Crystal; Symmetry; Case; Theory; Result; experiment
SrPdNiZn; R3m; -; DFT-PBEsol; "DOS near EF (about ±0.2 eV) 0.633 states/eV per atom; Fermi-surface average of vF 4.340 10⁵ m/s; G_Hill 21.21 GPa; polycrystalline Young's modulus (Hill) 57.54 GPa; single-crystal elastic constant C11 157.9 GPa; single-crystal elastic constant C12 84.44 GPa"; -
monoclinic SnAg2MgSSe3; Cm; -; ωB97X; theoretical minimum vertical band gap 5.487 eV; -
tetragonal Cu2SrO2; I4_1/amd; -; PBEsol0; theoretical energy band gap 3.85 eV; band gap = 3.2 eV (p-type)
InAsS3; C2/m; -; HSE06+D3(BJ); formation enthalpy -0.40 eV atom⁻¹; -
tetragonal ordered Zr0.5Ti0.5Ir3; P4/mmm; -; DFT-PBEsol; electron-phonon resistivity at 300 K 13.4 uOhm cm; -
L12 Zn3Nb; -; -; DFT (r2SCAN); electron-phonon resistivity at 300 K 11.6 uOhm cm; -
tetragonal ScCd2Ge; P4/mmm; -; DFT-PBEsol; "single-crystal elastic constant C33 106.6 GPa; single-crystal elastic constant C44 39.68 GPa; Drude ħω_p (rms average over x, y and z) 5.710 eV; Drude plasma frequency for light polarized in the basal plane 5.922 eV; intraband plasma energy for polarisation parallel to the c axis 5.261 eV; directionally averaged resistivity–mean free path product 12.88 10⁻¹⁶ Ω m²"; -
tetragonal Ti2As; P4/nmm; lattice fixed to that of Sc2As; DFT (r2SCAN); DOS near EF (about ±0.2 eV) 1.157 states/eV per atom; -